r²SCAN+rVV10 predicts that S/Ge(100), coverage 9.4 S nm⁻², adsorbed on the clean p(2×2) buckled-dimer reconstruction (surface area of 1.28 nm² per cell) (remark: a rebuilt layer, which a real surface needn't reach; from a provisional projection) has a mean S-Ge ICOHP for added S bonded to 2 Ge of -5.94 eV and an average S–Ge ICOBI of added S atoms coordinated to 2 Ge of 0.92.